Calculated properties

amorphous Ta2O5 film with TiN(001) top and bottom electrodes and 5.2 × 10¹⁴ cm⁻² of extra oxygen, Ti atom (bonded to 5 N at 1.93 to 2.13 Å; 2.2 Å from the defect's centre; in the electrode's outer plane) at an O vacancy (1.9 Å into the amorphous Ta2O5 from the electrode's outer plane) in a stack by LAK ΔSCF on r²SCAN geometries (remark: atoms' shifts narrowly missed their lab check; one small model of the interface; a lower structure may be missing) → ΔBE (Ti 2p, same atom, with defect minus without) -0.35 eV
α-Al2O3 [R-3c], C on O's site next to a vacancy of O, net spin 1 μB at charge +3 and 0 μB at charge +2 by r²SCAN (remark: it has rearranged away from the named sites; one charge is never the lowest (negative U); such values missed their lab check) → Franck–Condon energy EFC in final charge state +3, from the ground-state geometry of initial charge state +2 1.48 eV, Huang-Rhys parameter for charge state +3, from the relaxed geometry of charge state +2 22, effective phonon frequency ħΩ for charge state +3 in the +3/+2 configuration coordinate diagram 60 meV, Franck–Condon energy EFC in final charge state +2, from the ground-state geometry of initial charge state +3 1.58 eV, Huang-Rhys parameter for charge state +2, from the relaxed geometry of charge state +3 24, effective phonon frequency ħΩ for charge state +2 in the +3/+2 configuration coordinate diagram 59 meV
an O vacancy near the interface of amorphous Al2O3 on monolayer MoS2, 6.3 Å into the amorphous Al2O3 from interface 2, at a site bonded to 3 Al by HSE06+D3(BJ) (remark: one site in one model; one charge is only metastable; includes a wider rearrangement of the stack; not converged with the cell's size; an unsure charge correction; a lower structure may be missing; this method missed its lab check; includes rebonding) → vertical +1 → +2 transition level above the valence band maximum of monolayer MoS2 0.11 eV, Franck-Condon shift in the final state of the +1 → +2 charge transition 4.56 eV, ΔQ between the relaxed geometries of charge states +2 and +1 12.6 amu^½ Å
silicon vacancy close to the Si(001)/HfSiO4 interface, at a depth of 4.6 Å in the Si from interface 1, between its upper (001) surface and HfSiO4, site bound to 4 Si by HSE (remark: one site in one model) → total spin magnetization in charge state -1 1 μ_B, minimum Si–Si distance across the vacancy (q = -1) 2.63 Å, largest atomic Hirshfeld spin population, on Si, charge state -1 0.40 μ_B
NbN [No. 187], Ge diffusion via vacancies, N-site substitutional–vacancy pair, vacancy also on the N site by r²SCAN (remark: not checked against measurements; a structure wasn't relaxed in its final electronic state) → solute–vacancy binding energy (positive = attractive) 0.39 eV
α-quartz GeO2 [P3121], F on O's site next to interstitial H, charge +1, spin 1/2, about C1 symmetry, nucleus: Ge with 3 O at 1.76 to 1.94 Å, part of the defect and with the most spin by PBEsol on HSE06 geometries (remark: this charge is never the stable one; the isotropic part lacks core polarization) → isotropic ⁷³Ge hyperfine constant -769 MHz, uniaxial part (A∥ − A_iso)/2 of the Ge-73 hyperfine tensor -13.5 MHz
OH-terminated amorphous SiO2 (4.1 OH nm⁻²), reaction (O)2SiH(NMe2)* + H2O → (O)2SiH(OH)* + HNMe2 (co-reactant's ligand exchange; following O-H* + SiH(NMe2)3 → O-SiH(NMe2)2* + HNMe2 and then O-H* + O-SiH(NMe2)2* → (O)2SiH(NMe2)* + HNMe2; the grafted Si is bonded to two O of the surface), simulation box cross-sectional area: 1.45 nm2 by RPBE//r²SCAN+rVV10 (remark: r2SCAN+rVV10 missed its lab check on barriers; one patch of a glass that a learned potential made) → E(TS) − E(adsorbed reactants) 0.79 eV, ΔE‡ relative to separated reactants 0.70 eV, reverse barrier from the adsorbed products 1.36 eV, effective barrier with desorption included (largest climb from any state to a later one along the reaction path) 0.79 eV
Ta(NMe2)5 adsorbed on bare θ-TaN(0001), ending in Ta, coverage 1.12 per nm², reacted: split into TaC8H23N4 (on Ta), C2H6N (on Ta) and H (on Ta), 1 Ta-N and 1 C-H bonds opened by r²SCAN+rVV10 (remark: this method missed its lab check; the surface is metastable, as it has a lower form; other products may be lower) → ΔE_ads, reactive, from the gas phase (exothermic < 0) -5.02 eV
amorphous InGaZnO_x (In/Ga/Zn molar ratio 1/2/1), O atom (bonded to 1 In, 1 Ga and 2 Zn; 3.15 Å from the defect) at an O vacancy (charge 0; the missing O was bonded to 1 In and 2 Ga; nearest metals Ga at 1.5 Å, Ga at 1.8 Å, In at 2.9 Å, In at 2.9 Å and Zn at 3.2 Å) by LAK on r²SCAN geometries (remark: such values missed their lab check; a learned potential made the glass) → oxygen-17 quadrupolar coupling C_Q -2.08 MHz
bare Si(100), with buckled dimers (p(2×2)), one impact of a neutral 50 eV Ar atom, incident at 75° from the normal, on a line that passes 0.90 Å from Si at the top and 1.96 Å from Si 0.7 Å below the top, slab at 0 K by r²SCAN molecular dynamics (remark: one trajectory, not a mean) → final kinetic energy of the remaining atoms after 573 fs 1.97 eV, final ΔE_pot (t = 573 fs) 2.55 eV, time-integrated power lost through damping to the surrounding solid at the end of the 573 fs trajectory 7.56 eV
the reaction MoO2(acac)2* → MoO2(acac)* + acac* on Mo(321), acac: acetylacetonate by harmonic transition-state theory on rev-vdW-DF2 (remark: this method missed its lab check on barriers; the barrier may be far too high, as the path may not begin at the reactant's lowest pose; no saddle, as the path falls straight to the products) → log₁₀ of the forward rate constant kf (s⁻¹) at 200 °C 7.7, log₁₀ of the forward rate constant kf (s⁻¹) at 300 °C 8.7, log₁₀ of the forward rate constant kf (s⁻¹) at 400 °C 9.4, base-10 logarithm of the per-site reverse rate constant in s⁻¹ at 300 °C and unit coverages -7.1
β-Si3N4 [P63/m], Ge on Si's site next to Si on N's site, charge +2, spin 1/2, on the N site with 3 Si at a mean 1.74 Å, about Cs symmetry, nucleus: Si with 3 N at 1.72 to 1.75 Å, 2.5 Å from the atom with the most spin, mean of 2 alike by HSE → local spin population from Voronoi analysis 0.170 electrons, s contribution to the site's PAW-sphere spin magnetisation 0.024 electrons, p-orbital spin population in the atom's PAW sphere 0.057 electrons, atomic d spin population ρd (PAW sphere) 0.010 electrons
aqueous conversion of [Bi(C2H4NO2)2(H2O)3]⁺ (roughly pentagonal bipyramidal, singlet, ligand bound by 2 amine N and 2 carboxyl O) to [Bi(C2H4NO2)(C2H5NO2)(OH)(H2O)3]⁺ (pentagonal bipyramidal, singlet, ligand bound by 1 amine N and 2 carboxyl O, protonated at amine N), balanced by liquid water; ligand, in any protonation state: glycinate by ωB97M-V/SMD//B3LYP-D4 with no outer waters (remark: not checked against measurements) → standard-state Gibbs free energy change (25 °C) 12.0 kJ/mol
dissociation of adsorbed CH3CH2OH into adsorbed CH3CHOH and H on Ru(0001) with 1.9 preadsorbed Cp ligands per nm², slab area 1.59 × 10⁻¹⁴ cm² per cell by r²SCAN+rVV10//rev-vdW-DF2 (remark: not checked against measurements) → energy of reaction with all species adsorbed separately -0.17 eV
Ni atom inserted into amorphous As2Se3, in charge state +2, EF = (E_VBM + E_CBM)/2, averaged over the most favourable site per cell by HSE06 on r²SCAN geometries (remark: not checked against measurements; a learned potential made the glass; the guest binds to a flaw of the glass in some cells; this method may prefer other sites) → incorporation energy relative to an isolated Ni atom -2.91 eV
gaseous SnCl2(py), name: dichloro(pyridine)tin by G0W0@ωB97X-D3(BJ)//ωB97X-D3(BJ) (remark: not checked against measurements) → ionization energy of occupied level 8, counted from the highest, degenerate levels grouped 12.1 eV, ionization energy of occupied level 9, counted from the highest, degenerate levels grouped 14.1 eV, ionization energy of occupied level 10, counted from the highest, degenerate levels grouped 14.5 eV, ionization energy of occupied level 11, counted from the highest, degenerate levels grouped 14.9 eV, ionization energy of occupied level 12, counted from the highest, degenerate levels grouped 16.0 eV, ionization energy of occupied level 13, counted from the highest, degenerate levels grouped 16.0 eV
initially bare monoclinic WO3(001), after adsorbing 3.7 HBr per nm², 1.08 nm² cell by RPBE//r²SCAN+rVV10 → change in vacuum level on surface modification, aligned to the potential in the slab interior 0.44 eV
InP(110) (clean surface), reaction Ga(C2H5)3(g) → Ga(C2H5)2* + C2H5* (dissociative adsorption; Ga(C2H5)2 goes to the P atom and C2H5 to the In atom) at two bonded surface atoms (bare In and bare P), simulation box cross-sectional area: 1.47 nm2 by r²SCAN+rVV10 (remark: this method missed its lab check on barriers; a higher saddle may lie on the way) → E(TS) − E(adsorbed reactants) 0.41 eV, ΔE‡ relative to separated reactants -1.15 eV, energy barrier in the reverse direction 0.37 eV
monoclinic ZrO2 [P21/c], N on O's site next to Sr on Zr's site, charge +2, spin 1/2, on the O site with 3 Zr at a mean 2.09 Å, about C1 symmetry, nucleus: O with 1 N at 1.34 Å and 3 Zr at 2.29 to 2.61 Å, 1.34 Å from the atom with the most spin by PBEsol on HSE06 geometries → ¹⁷O isotropic hyperfine coupling constant -11.5 MHz, uniaxial hyperfine constant b of the oxygen-17 nucleus (A∥ = a + 2b) -32.7 MHz, ¹⁷O NQCC -10.5 MHz, local spin population from Voronoi analysis 0.186 electrons
N dangling bond (backed by three Ga) near the interface of SiO2 on the polar faces of Al0.25Ga0.75N, 1.0 Å into the Al0.25Ga0.75N from interface 2, the N face, (000-1), of Al0.25Ga0.75N against SiO2, total charge 0, reaction: N-H + H′2 → N-H′ + HH′ by HISS + transition-state theory with a kT/h prefactor (remark: one path at one site in one model; not checked against measurements) → order of magnitude, log10(k/s⁻¹), of the forward rate with zero-point vibrational energy correction at 125 °C -33.8, order of magnitude, log10(k/s⁻¹), of the forward rate with zero-point vibrational energy correction at 400 °C -14.5, log10 kr (s⁻¹, ZPE-corrected, T = 125 °C) -33.8, log10 kr (s⁻¹, ZPE-corrected, T = 400 °C) -14.5
wurtzite AlN [P63mc], B on Al's site next to Mg on Al's site, charge +1, spin 1, about Cs symmetry, nucleus: Al with 4 N at 1.87 to 1.91 Å, 6.03 Å from the atom with the most spin by HSE (remark: the isotropic part lacks core polarization) → isotropic component of the aluminum-27 hyperfine interaction -13.2 MHz, ²⁷Al anisotropic hyperfine constant b (A∥ = a + 2b) 0.83 MHz
HfO2 [Pca21], C on O's site, on the O site with 4 Hf neighbours at a mean 2.18 Å, net spin 0 μB at charge +2 and 1 μB at charge +1, in a metastable form at charge +2 by DD-r²SCAN (remark: a lower electronic state was found; such values missed their lab check) → emission linewidth at 0 K for electron capture by the +2 charge state 0.56 eV, photoluminescence linewidth at 0 K for recombination of a valence-band hole with the defect in charge state +1 0.54 eV
amorphous Ga-Zn-O with Ga:Zn = 1:2, Ga atom (bonded to 4 O at 1.83 to 1.88 Å) (the higher in coupling of 2 such), pristine structure from quench run 6 by r²SCAN (remark: such values missed their lab check; a learned potential made the glass; the sign means little, as η is near 1) → C_Q (e²qQ/h) of ⁷¹Ga 12.2 MHz, asymmetry parameter of the nuclear quadrupole interaction 0.90
the gas-phase dissociative electron attachment e⁻ + BMe2(acac) → BMe(acac)⁻ + CH3, acac: acetylacetonato by B2GP-PLYP-D3(BJ)//ωB97X-D3(BJ) (remark: not checked against measurements) → minimum energy thermochemically required for the reaction at 0 K 2.28 eV